We ran PBEsol on HSE06 geometries on Au on In's site in bixbyite In2O3 (Ia-3) (charge +1, spin 1/2, on the In site with 6 O at a mean 2.18 Å, about Ci symmetry, nucleus: In with 6 O at 2.12 to 2.28 Å, 3.38 Å from the atom with the most spin, mean of 2 alike) (remark: this charge is never the stable one; the isotropic part lacks core polarization) and found that its ¹¹⁵In isotropic hyperfine constant is -48.5 MHz and its anisotropic ¹¹⁵In hyperfine interaction constant b (A∥ = a + 2b) is -0.81 MHz.